DFT results

MACE-MPA-0+D3(BJ) (machine-learned potential) run on Ba₂ZrSnO₆ (P4/mmm) finished: ΔH_f = -2.97 eV per atom
MACE-MPA-0 (machine-learned potential) run on diaspore-type ScHO₂ finished: ΔH_f = -2.78 eV per atom [observed: ScHO2 (orthorhombic): formation enthalpy -1093.3 kJ/mol (298 K)]
rSCAN run on Mg₂Cd₂SSeTe₂ (Pmm2), +0.5% biaxial strain in the (001) plane finished: theoretical band gap E_g = 1.58 eV
PBE0@PBE run on ordered Si₁.₅Ge₁.₅N₄ (Pm), -1.2% biaxial strain in the (001) plane finished: theoretical band gap E_g = 5.45 eV
DFT-PBEsol run on Fe₂Pt₂PdNi (Cm), +2.4% uniaxial strain along [100] finished: DOS near E_F (about ±0.2 eV) = 0.874 states/eV per atom, degree of spin polarisation around E_F = -49.72 %, largest on-site spin moment = 2.957 μB
PBE+D3(BJ) run on TiSnS₄ (P3̄m1), -0.8% biaxial strain in the (0001) plane finished: lattice strain perpendicular to the (0001) planes = 0.497 %
SevenNet-0 (machine-learned potential) run on SiP₂O₇ (P6₃/m), +3% biaxial strain in the (0001) plane, other dimensions held (remark: without LO-TO splitting) finished: top zone-centre optical mode = 1166 1/cm [observed: unstrained SiP2O7 (cubic, Pa-3): highest zone-centre phonon 1234 cm⁻¹ (polycrystal, Ag mode, Raman spectroscopy)]
GW (G₀W₀@PBE) run on wurtzite MgO (P6₃mc) finished: theoretical band gap E_g = 5.68 eV [observed: MgO (rocksalt, Fm-3m): band gap 7.77 eV (300 K)]
DFT (LDA) run on Au₄Cu₂Pd₃In₃ (P3m1) (remark: doubtful: it includes the strain energy of another functional's geometry) finished: ΔH_f = 0.09 eV per atom
vdW-DF-cx run on ordered KCl₀.₅Br₀.₅ (R3̄m) finished: volume per atom = 33.8 Å3/atom
WC run on Y₂InGaO₆ (R3) finished: theoretical minimum direct energy gap = 2.895 eV
DFT-PBEsol run on SiCO4 (P21), -2.4% biaxial strain in the (001) plane finished: a = 4.370 Å, unit-cell edge length b = 4.166 Å, unit-cell edge length c = 6.293 Å, mass density = 3.017 g/cm^3, average nearest-neighbour interatomic distance = 1.458 Å, shortest O–neighbor distance in the first coordination shell = 1.367 Å
DFT-PBE run on GeBiSbS₄, ultrathin sheet finished: average nearest-neighbour interatomic distance = 2.555 Å, thickness between the outermost atoms = 9.777 Å, a = 3.938 Å, unit-cell edge length b = 7.161 Å, average first-shell bond length around the S site = 2.849 Å
DFT-PBEsol run on HfSnSe2Te2, sheet, +4.8% biaxial strain in its plane (remark: doubtful) finished: DOS near E_F (about ±0.2 eV) = 0.360 states/eV per atom
DFT-PBE run on Mg₂Mn₄S₅Se (P3m1) finished: hole eff. mass (directional harmonic avg.) = 0.556 m0, largest on-site spin moment = 4.385 μB
DFT (r2SCAN) run on Ruddlesden-Popper Sr₂MnO₄, -1% uniaxial strain along [110] finished: average strain perpendicular to the loading direction = 0.224 %